DFT results

| compound | system | method | remark | result |
|---|---|---|---|---|
| amorphous InGaZnO_x (In/Ga/Zn molar ratio 1/4/1) | O atom (bonded to 2 In and 2 Ga; to 1 In and 2 Ga without the defect; 3.11 Å from the defect) at interstitial H (charge -1; as H on metal; nearest metals Ga at 1.8 Å, In at 1.9 Å, Ga at 2.8 Å, Ga at 3.0 Å and Zn at 3.2 Å) | HSE06 on r²SCAN geometries | such values missed their lab check; a learned potential made the glass; usually not the lowest form at this charge | C_Q (e²qQ/h) of ¹⁷O 3.25 MHz |
| amorphous In-Ga oxide (In:Ga = 1:5) | O atom (bonded to 3 Ga at 1.83 to 1.87 Å), defect-free, quenched sample 8 | r2SCAN meta-GGA | such values missed their lab check; a learned potential made the glass | C_Q (e²qQ/h) of ¹⁷O 5.56 MHz; electric field gradient asymmetry parameter 0.45 |
| amorphous InGaZnO_x (In/Ga/Zn molar ratio 2/3/1) | O atom (neighbours Ga at 1.84 Å (which has 4 O), Ga at 1.91 Å (5 O), In at 2.22 Å (5 O); 2.49 Å from the defect) at an O vacancy (charge 0; the missing O was bonded to 1 In and 2 Ga; nearest metals Ga at 1.5 Å, In at 1.9 Å, Ga at 2.4 Å, Ga at 3.3 Å and Ga at 3.7 Å) | LAK on r²SCAN geometries | such values missed their lab check; a learned potential made the glass | C_Q (e²qQ/h) of ¹⁷O 4.98 MHz; electric field gradient asymmetry parameter 0.02 |
| a-InGaO (In:Ga = 2:1) | O atom (bonded to 2 In and 1 Ga; 2.98 Å from the defect) at interstitial H (charge -1; as H on metal; nearest metals In at 1.9 Å, In at 2.3 Å, Ga at 3.0 Å, Ga at 3.1 Å and In at 3.2 Å) | LAK on r²SCAN geometries | such values missed their lab check; a learned potential made the glass; usually not the lowest form at this charge; the sign means little, as η is near 1 | C_Q (e²qQ/h) of ¹⁷O 4.72 MHz |
| a-GaZnO (Ga:Zn = 5:1) | O atom (bonded to 2 Ga and 1 Zn at 1.85 to 2.00 Å) (the lower in coupling of 2 such), defect-free, quenched sample 7 | HSE06 on r²SCAN geometries | such values missed their lab check; a learned potential made the glass | C_Q (e²qQ/h) of ¹⁷O 5.32 MHz |
| amorphous InGaZnO_x (In/Ga/Zn molar ratio 3/2/1) | O atom (bonded to 3 In and 1 Ga; 3.56 Å from the defect) at an O vacancy holding two H (charge +2; as one H on metal and a hydroxyl; the missing O was bonded to 3 In and 1 Ga; nearest metals In at 2.1 Å, In at 2.2 Å, Ga at 2.4 Å, In at 2.4 Å and Ga at 3.7 Å) | LAK on r²SCAN geometries | such values missed their lab check; a learned potential made the glass | C_Q (e²qQ/h) of ¹⁷O 4.53 MHz |
| a-InZnO (In:Zn = 2:1) | O atom (neighbours In at 2.05 Å (which has 5 O), Zn at 2.05 Å (4 O), In at 2.08 Å (5 O); 2.72 Å from the defect) at an O vacancy with one H 3.7 Å away (charge -1; as H on metal; the missing O was bonded to 1 In and 2 Zn; the metals nearest to the vacant site are Zn at 1.7 Å, In at 1.8 Å, Zn at 1.8 Å, Zn at 3.0 Å and In at 3.4 Å) | HSE06 on r²SCAN geometries | such values missed their lab check; a learned potential made the glass; it may ionize in a larger cell; metals trap two of the electrons, and in HSE06 such forms are almost never as stable as charge +1 | C_Q (e²qQ/h) of ¹⁷O -5.00 MHz; electric field gradient asymmetry parameter 0.37 |
| a-InGaO (In:Ga = 1:2) | O atom (of a hydroxyl; neighbours Ga at 1.85 Å (which has 4 O), In at 2.25 Å (4 O); H at 0.973 Å; 0.97 Å from the defect) at interstitial H (charge -1; as a hydroxyl; nearest metals Ga at 2.5 Å, Ga at 2.6 Å, In at 2.7 Å, In at 3.2 Å and Ga at 3.2 Å) | r2SCAN meta-GGA | such values missed their lab check; a learned potential made the glass; metals trap two of the electrons, and in HSE06 such forms are almost never as stable as charge +1 | C_Q (e²qQ/h) of ¹⁷O -6.43 MHz; electric field gradient asymmetry parameter 0.82 |
| a-InZnO (In:Zn = 1:5) | O atom (bonded to 4 Zn; 2.83 Å from the defect) at an O vacancy with one H 4.0 Å away (charge -1; as H on metal; the missing O was bonded to 4 Zn; the metals nearest to the vacant site are In at 1.9 Å, Zn at 2.0 Å, Zn at 2.0 Å, Zn at 2.0 Å and In at 3.2 Å) | r2SCAN meta-GGA | such values missed their lab check; a learned potential made the glass; it may ionize in a larger cell; metals trap two of the electrons, and in HSE06 such forms are almost never as stable as charge +1 | C_Q (e²qQ/h) of ¹⁷O 2.41 MHz; electric field gradient asymmetry parameter 0.55 |
| a-GaZnO (Ga:Zn = 1:2) | O atom (bonded to 3 Zn at 1.87 to 1.91 Å), defect-free, quenched sample 7 | r2SCAN meta-GGA | such values missed their lab check; a learned potential made the glass | C_Q (e²qQ/h) of ¹⁷O 3.68 MHz; electric field gradient asymmetry parameter 0.15 |
| a-InZnO (In:Zn = 1:2) | O atom (bonded to 1 In and 3 Zn; 3.67 Å from the defect) at interstitial H (charge +1; as a hydroxyl; nearest metals Zn at 2.4 Å, Zn at 2.5 Å, Zn at 2.5 Å, In at 2.6 Å and Zn at 2.6 Å) | LAK on r²SCAN geometries | such values missed their lab check; a learned potential made the glass | C_Q (e²qQ/h) of ¹⁷O -1.99 MHz |
| a-GaZnO (Ga:Zn = 2:1) | O atom (bonded to 2 Ga and 1 Zn; 2.59 Å from the defect) at an O vacancy with one H 2.5 Å away (charge -1; as H on metal; the missing O was bonded to 2 Ga and 2 Zn; the metals nearest to the vacant site are Zn at 1.6 Å, Ga at 2.1 Å, Ga at 2.2 Å, Zn at 2.4 Å and Ga at 3.6 Å) | LAK on r²SCAN geometries | such values missed their lab check; a learned potential made the glass; metals trap two of the electrons | C_Q (e²qQ/h) of ¹⁷O 4.77 MHz |